Calculated properties

SrMgZn [P-62m] | DFT-r2SCAN | Fermi-level DOS projected onto Sr 4d orbitals (per eV per Sr atom) 1.02 | Fermi-level DOS projected onto Zn 3d orbitals (per eV per Zn atom) 0.004
LaY$_{2}$Cu$_{6}$ [P6/mmm] | DFT-r2SCAN | free-carrier plasma energy without interband screening 4.92 eV | minimum Drude plasma frequency over polarization directions 4.37 eV | lowest-energy plasmon 12.15 eV | plasmonic figure of merit −ε′/ε″ at 633 nm 1.8 | solar absorptance α$_{s}$ (opaque) 30 % | fraction of daylight transmitted by a 10-nm-thick film 50 %
MgIn2 [Cmcm] | DFT-r2SCAN | small-sphere absorption in water over the 400–700 nm range 3.5 μm²/μm³ | small-sphere absorption in water over the 700–1350 nm range 0.86 μm²/μm³
LiBaCeTe$_{3}$ [Cmcm] | r2SCAN+rVV10 | nearest-neighbour Li–Te distance 2.76 Å | nearest-neighbour Ce–Te distance 3.16 Å | nearest-neighbour Ba–Te distance 3.48 Å
CsCuThSe$_{3}$ [Cmcm] | r2SCAN+rVV10 | average QTAIM atomic volume of Cs 37.4 Å³ | average QTAIM atomic volume of Cu 15.2 Å³ | average QTAIM atomic volume of Th 21.5 Å³ | average QTAIM atomic volume of Se 35.6 Å³
KTl$_{2}$PO$_{4}$ [Pmn2$_{1}$] | r2SCAN+rVV10 | nearest-neighbour P–O distance 1.54 Å | nearest-neighbour Tl–O distance 2.42 Å | nearest-neighbour K–O distance 2.61 Å
InSnO2 [R-3m] | DFT-r2SCAN | intraband plasma frequency 5.79 eV | RMS Fermi velocity 13.1 ×10⁵ m/s | ρ·λ 19.5 ×10⁻¹⁶ Ω m² | ω$_{p}$,min 1.73 eV | highest plasma frequency ω$_{p}$ in any direction 6.99 eV | product of resistivity and electron mean free path along the most favourable axis 13.5 ×10⁻¹⁶ Ω m²
Sn$_{2}$I$_{3}$Br [P-3m1] | r2SCAN+rVV10 | computed band gap 1.92 eV
TlAgTiTe$_{3}$ [P2$_{1}$/m] | r2SCAN+rVV10 | volume per atom 27.9 A^3/atom
Ni$_{3}$VSeS$_{3}$ [R3m] | DFT-r2SCAN | modulus of rigidity 25.1 GPa | E 64.7 GPa | Poisson's ratio 0.29 | density ρ 4.52 g/cm³ | bulk modulus B 50.7 GPa | universal anisotropy factor A$_{U}$ 0.84
YPd$_{2}$Al$_{5}$ [Immm] | DFT-r2SCAN | 44 component of the elastic stiffness tensor in Voigt notation 46.6 GPa | 55 component of the elastic stiffness tensor in Voigt notation 59.3 GPa | 66 component of the elastic stiffness tensor in Voigt notation 56.3 GPa
Ca$_{3}$NiCu$_{2}$Al$_{6}$ [R-3m] | DFT-r2SCAN | free-carrier plasma energy without interband screening 4.42 eV | minimum Drude plasma frequency over polarization directions 3.93 eV | lowest-energy plasmon 13.71 eV | plasmonic figure of merit −ε′/ε″ at 633 nm 0.60 | solar absorptance α$_{s}$ (opaque) 37 % | fraction of daylight transmitted by a 10-nm-thick film 28 %
NaCeSn$_{2}$Br$_{8}$ [P2/m] | r2SCAN+U | average QTAIM atomic volume of Na 10.1 Å³ | average QTAIM atomic volume of Ce 21.4 Å³ | average QTAIM atomic volume of Sn 24.1 Å³ | average QTAIM atomic volume of Br 42.2 Å³
ScMo2Al [P4mm] | DFT-r2SCAN | Fermi-level DOS projected onto Sc 3d orbitals (per eV per Sc atom) 0.27 | Fermi-level DOS projected onto Mo 4d orbitals (per eV per Mo atom) 0.39 | Fermi-level DOS projected onto Al 3p orbitals (per eV per Al atom) 0.13
Ni$_{6}$BP$_{2}$ [P-62m] | DFT-r2SCAN | product of resistivity and electron mean free path along the least favourable axis 26.4 ×10⁻¹⁶ Ω m²
Zr6PdIn2 [P-62m] | DFT-r2SCAN | average partial charge on zirconium by Bader partitioning 0.90 e | average partial charge on palladium by Bader partitioning -2.24 e | average partial charge on indium by Bader partitioning -1.58 e
NbSn$_{5}$ [Pmma] | DFT-r2SCAN | imaginary dielectric function ε$_{2}$ (interband only) at 0.5 eV 52 | imaginary dielectric function ε$_{2}$ (interband only) at 0.75 eV 41 | imaginary dielectric function ε$_{2}$ (interband only) at 1 eV 46 | imaginary dielectric function ε$_{2}$ (interband only) at 1.25 eV 47 | imaginary dielectric function ε$_{2}$ (interband only) at 1.5 eV 50 | imaginary dielectric function ε$_{2}$ (interband only) at 2 eV 41
K$_{3}$ZrS$_{3}$ [C2/m] | r2SCAN+rVV10 | energy spacing of the two uppermost valence bands 2.91 eV
Bi$_{2}$Cu(SeO$_{3}$)$_{4}$ [P2$_{1}$/c] | DFT-r2SCAN | bulk-to-shear modulus ratio 2.02 | longitudinal acoustic velocity 3.22 km s⁻¹ | S-wave velocity V$_{S}$ 1.76 km s⁻¹ | average elastic wave velocity v$_{m}$ 1.96 km s⁻¹ | Θ$_{D}$ 235 K | amorphous limit of the lattice thermal conductivity 0.61 W m-1 K-1
Sc$_{3}$AlTe$_{6}$ [Cmc2$_{1}$] | r2SCAN+rVV10 | energy above hull (E$_{hull}$) 104 meV atom⁻¹ | E$_{coh}$ 4.25 eV atom⁻¹ | density ρ 5.33 g/cm³ | DFT+SOC formation energy -1.099 eV atom⁻¹
W$_{3}$MoMn$_{8}$ [P3m1] | DFT-r2SCAN | magnetic moment per atom 0.05 μB per atom
ScPdSn [P-62c] | DFT-r2SCAN | volume per atom 19.4 A^3/atom
Ca$_{2}$Pt$_{3}$AuSi$_{4}$ [P-4m2] | DFT-r2SCAN | imaginary dielectric function ε$_{2}$ (interband only) at 3 eV 7.4 | imaginary dielectric function ε$_{2}$ (interband only) at 5 eV 6.6
Th$_{4}$Sb$_{3}$N$_{4}$ [Amm2] | DFT-r2SCAN | λ$_{dip}$ (reflectance) 440 nm | reflectance R(λ$_{dip}$) 34 %
Pb$_{7}$PoBr$_{12}$ [R-3] | r2SCAN+rVV10 | occupied Br 4p band centre relative to the VBM -2.02 eV
CaAg$_{4}$F$_{7}$ [P-1] | DFT-r2SCAN | average QTAIM atomic volume of Ag 18.5 Å³ | average QTAIM atomic volume of Ca 11.0 Å³ | average QTAIM atomic volume of F 14.3 Å³
Zr2NbTe4 [C2/m] | r2SCAN+rVV10 | volume per atom 26.6 A^3/atom
Bi$_{2}$FePd$_{3}$O$_{8}$ [P-1] | r2SCAN+U | intraband plasma frequency 2.11 eV | RMS Fermi velocity 3.02 ×10⁵ m/s | ρ·λ 44.8 ×10⁻¹⁶ Ω m² | ω$_{p}$,min 0.69 eV | highest plasma frequency ω$_{p}$ in any direction 3.48 eV | product of resistivity and electron mean free path along the most favourable axis 20.0 ×10⁻¹⁶ Ω m²
CsTl$_{2}$NpI$_{8}$ [P-1], Np-237 Mossbauer data | DFT-r2SCAN | isomer shift at Np nuclei (NpAl$_{2}$ standard) 2 mm/s
La$_{4}$Pd$_{2}$Sn$_{5}$ [C2/m] | DFT-r2SCAN | main component V$_{zz}$ of the EFG tensor at Pd 4.03 ×10²¹ V/m² | asymmetry parameter of the electric field gradient at Pd 0.55 | absolute value of eQV_zz/h at the palladium nucleus 64.4 MHz | highest zero-field quadrupole resonance frequency of the Pd nuclei 18.3 MHz
L21 Pd$_{2}$ZrSn | DFT-r2SCAN (remark: elastically unstable) | 11 component of the elastic stiffness tensor in Voigt notation 153 GPa | 12 component of the elastic stiffness tensor in Voigt notation 158 GPa | 44 component of the elastic stiffness tensor in Voigt notation 67.4 GPa
SrAgSi$_{3}$ [I4mm] | DFT-r2SCAN | product of resistivity and electron mean free path along the least favourable axis 54.1 ×10⁻¹⁶ Ω m²